Crystal & Symmetry & Method & Remark & Result \\
\hline
Sc2NbPd9 & P4/mmm & r2SCAN & - & average QTAIM atomic volume of Sc 9.9 Å^3; average QTAIM atomic volume of Nb 12.7 Å^3; average QTAIM atomic volume of Pd 17.1 Å^3 \\
RbOsOCl₄ & C2/m & r2SCAN+rVV10 & - & shortest Os–O bond length 1.87 Å; shortest Os–Cl bond length 2.33 Å; shortest Rb–Cl bond length 3.22 Å \\
Mg2PtGa2 & C2/m & r2SCAN & - & partial DOS of Pt 5d states at EF per eV and Pt atom 0.17; partial DOS of Ga 4s states at EF per eV and Ga atom 0.061; partial DOS of Ga 4p states at EF per eV and Ga atom 0.49 \\
SrPt3Bi3 & P63/m & r2SCAN+rVV10 & - & CIE L* 76; CIELAB a* -1; color parameter b* 9; chroma C* 9 \\
RhIrZnSn & F4̄3m & r2SCAN & elastically unstable & density 13.2 g/cm3 \\
Mg₃Ni₄In & P4/mmm & r2SCAN & - & N(EF) 0.49 per eV per atom \\
Sc₃Fe₂Zn & P4/mmm & r2SCAN & - & N(EF) 0.60 per eV per atom \\
BaAg₂GaSe₄ & I222 & r2SCAN+rVV10 & - & n(Ga 4p) per atom summed over filled states 1.8; n(Se 4p) per atom summed over filled states 4.8; mean energy of the filled selenium 4p states measured from the Fermi level -2.35 eV \\